DFT results

crystal & space group & case & theory & total magnetic moment of the cell with one extra Fe atom relative to the pristine cell [Bohr magnetons] \\
\hline
andalusite-type Al$_{2}$GeO$_{5}$ & - & Fe in an interstitial position (Fe$_{i}$) & r2SCAN meta-GGA & 4 \\
ZrNi2Si2 & I4/mmm & interstitial Fe & r2SCAN meta-GGA & 2.18 \\
MnFe14Si & Cmmm & interstitial Fe & r2SCAN meta-GGA & -2.49 \\